Calculated properties

HSE06 hybrid DFT gives CaZn$_2$As$_2$ (space group No. 164) a calculated smallest direct gap of 1.32 eV and a calculated E$_{gap}$ with SO coupling of 1.19 eV.
r2SCAN meta-GGA predicts that ZnAs (space group Pbca) has a net magnetization of 0.00 Bohr magnetons per atom.
r2SCAN+rVV10, from the Fermi surface gives NbAu$_3$ (space group No. 123) a direction-averaged plasma frequency of 6.43 eV.
a photodiode's simulation (drift-diffusion, with HSE06's gap and AMSET on r2SCAN+U's bands) gives Cu$_2$MgO$_4$ (space group No. 141) a bandwidth-efficiency product (BEP) of 0.00 GHz and a quantum efficiency under 670 nm illumination of 0.00 %.